{"formula": "RbIrTe₂", "sg": "P6₃/mmc, #194", "case": "with the lattice vectors of CsIrTe₂", "xc": "DFT-PBEsol", "remark": "without LO-TO splitting", "highest zone-center phonon [cm⁻¹]": 174}
{"formula": "Cd₃Zn₃S₂Te₄", "sg": "Cm, #8", "case": "(001) plane strained biaxially by +1.5%, remaining dimensions unchanged", "xc": "DFT (r2SCAN)", "remark": "without LO-TO splitting", "highest zone-center phonon [cm⁻¹]": 265}